- tetragonal SrTiO3, Sr-site Na neighboring Sr-site Na, charge -1, spin 1/2, about C1 symmetry, nucleus: Sr with 12 O at 2.63 to 2.92 Å, 2.92 Å from the atom with the most spin: PBEsol on HSE06 geometries (remark: this charge is never the stable one; some of the distortion may be the host's own; the isotropic part lacks core polarization) strontium-87 Fermi-contact hyperfine coupling 1.93 MHz, axial hyperfine constant b(⁸⁷Sr) (with A∥ = a + 2b) -0.06 MHz